Simulation summary

BaLaCuSe3 (P2_1/m, no. 11) | HSE06 | mean distance from Se to its nearest neighbour 2.673 Å
Li3AgH4Se2S2 (P2, no. 3), 2/2 superlattice | HSE06 | mean distance from Se to its nearest neighbour 1.467 Å | mean distance from S to its nearest neighbour 1.343 Å
LaAlTeSe (P1), 2 + 2 superlattice | r2SCAN | mean distance from Se to its nearest neighbour 2.525 Å